Calculated properties

Task: estimate the PBEsol ΔSCF on r²SCAN+rVV10 geometries result for a C atom (bonded to 3 H and Al; one of 4 alike) of intact adsorbed [AlMe2Cl]2 on (101) surface of α-cristobalite SiO2 with a single-silanol density of 4.9 nm⁻² (θ = 0.61 nm⁻²) (remark: its lab check passed, but had no case like this; partly dissociated, with a bond stretched by over 18%).
Answer: BE(C 1s) relative to E_vac of the surface prior to adsorption (single-line experimental calibration) 288.91 eV

Task: estimate the PBEsol ΔSCF on r²SCAN+rVV10 geometries result for a C atom (bonded to H, 2 C and La; one of 15 alike) of intact adsorbed LaCp3 on α-Al2O3 (0001) (hydroxylated, bridging OH: 15.3 nm⁻²) (θ = 0.73 nm⁻²) (remark: its lab check passed, but had no case like this; less sure, as electrons probably drifted into a level that the hole pulls down).
Answer: BE(C 1s) relative to E_vac of the surface prior to adsorption (single-line experimental calibration) 288.30 eV

Q: What does r²SCAN ΔSCF on r²SCAN+rVV10 geometries give for a C atom (in C2H5S; bonded to 3 H and C) of reacted EtSH (split into C2H5S (on Hf) and H (on O)) on bare amorphous HfO2 (coverage 0.84 per nm²) (remark: its lab check passed, but had no case like this; one small patch, and a learned potential made the glass; other products may be lower)?
A: The BE(C 1s) relative to E_vac of the surface prior to adsorption (single-line experimental calibration) is 289.73 eV.